First-principles data

Calculations on an O atom (bonded to 3 Ga; 2.66 Å from the defect) at interstitial H (charge -1; as a hydroxyl; nearest metals Ga at 2.5 Å, Zn at 2.6 Å, Ga at 2.6 Å, In at 2.8 Å and Ga at 3.0 Å) in a-InGaZnO₄ (cooling rate 270 K/ps) with LAK on r2SCAN geometries (remark: such values missed their lab check; a learned potential made the glass; metals trap two of the electrons, and in HSE06 such forms are almost never as stable as charge +1; includes a lasting rearrangement of the glass) yield a quadrupole coupling C_Q of ¹⁷O of 4.95 MHz.